Simulation summary

Cs2SrCoF6 in Fm-3m, No. 225 was studied in HSE, where its calculated Eg^dir equals 5.19 eV.